With transition-state theory on r2SCAN+rVV10 (no better than guessing on published processes), we obtain for the initial uptake of bis(ethylcyclopentadienyl)ruthenium after the inhibitor CF3COOH (100 Pa; a layer with a one-molecule gap in each cell wherever it stays) on clean TiN(100) versus NH₂/NH-terminated amorphous Si₃N₄ (4.3 and 4.3 nm⁻², respectively) (10 Pa precursor partial pressure) (remark: this method missed its lab check on sticking probabilities; first steps on ideal surfaces, not a film's selectivity; one patch of a glass that a learned potential made; the slab has a lower form; this approach missed its lab check on selectivity; uptake on Si3N4 may be too high; uptake on TiN(100) may be too low) a lg of the uptake rate on TiN(100) relative to that on Si₃N₄, at 150 °C of -26.1, a lg of the uptake rate on TiN(100) relative to that on Si₃N₄, at 250 °C of -21.1 and a lg of the uptake rate on TiN(100) relative to that on Si₃N₄, at 350 °C of -17.6.